Simulation summary

Compound, Symmetry, Functional, Formation energy from the elements [eV atom⁻¹]
InAlTe3, C2/m, rVV10, -0.3
CdHg4Zn3Se8, R3m, GGA-PBEsol, -0.4